Calculated properties

crystal  space group  case  method  computed minimum direct energy gap [eV]
C₂SiTi  P6₃mc  on the lattice of HfSiC2  GGA-PBEsol  1.192